Calculated properties

Task: estimate the r2SCAN+rVV10//rev-vdW-DF2 result for *CH₃CH₂OH → *CH₂CH₂OH + *H on Mo(110) predosed with fluorine to 10.7 atoms nm⁻² (slab cell with a surface area of 1.12 nm²) (remark: the same calculation in rev-vdW-DF2 missed its lab check on clean surfaces' barriers; the layer has a lower arrangement that the search missed; the layer rearranges into a higher form than its reference, and a lower one may exist; any barrier to entering the layer is left out).
Answer: TS energy vs. gas-phase reactant -0.43 eV